Computed values

isolated system of one neutral silicon atom and one neutral argon atom, spin-polarized (unrestricted), lowest state found; scalar-relativistic r2SCAN; net number of unpaired electrons at 0.9 Å: 2; net number of unpaired electrons at 1 Å: 2; net number of unpaired electrons at 1.1 Å: 2; net number of unpaired electrons at 1.2 Å: 2; net number of unpaired electrons at 1.3 Å: 2; net number of unpaired electrons at 1.4 Å: 2
isolated system of one neutral ruthenium atom and one neutral tin atom, lowest-energy state found, zero impact parameter, as a function of c.m. collision energy; scalar-relativistic MP2 (remark: not checked against measurements); minimum internuclear distance at a collision energy of 30 eV: 1.475 Å; minimum internuclear distance at a collision energy of 100 eV: 1.206 Å
gas-phase reaction BH2F → BH2 + F; a collision-limit estimate on r2SCAN-D4//PBE0-D3(BJ) (remark: not checked against measurements); log10(k∞,max/s⁻¹) at 200 °C: -59.4; log10(k∞,max/s⁻¹) at 300 °C: -46.0; log10(k∞,max/s⁻¹) at 400 °C: -36.6
TiN(100) (clean surface), reaction MoO2Cl2 → MoO2Cl* + Cl* at a full inhibitor layer of diethyl sulfide (bound by Et2S → C2H5S* + C2H5*; 2.2 per nm²), 10 Pa gas pressure, 1.78 nm² cell; transition-state theory on r2SCAN+rVV10 (remark: not checked against measurements; its electronic state is in doubt; with estimated vibrations); Arrhenius activation energy referenced to the adsorbed state at 400 °C: 1.08 eV; log₁₀ of the Arrhenius prefactor for the surface reaction starting from the adsorbed state, in s⁻¹, at 400 °C: 13.2; log10 of the rate constant from the adsorbed state in s⁻¹ at 400 °C: 5.1; common logarithm of the rate coefficient for the reverse process (per second) at 400 °C: 2.4; log10 of the forward turnover frequency in s⁻¹ at 400 °C, neglecting the reverse reaction: 4.1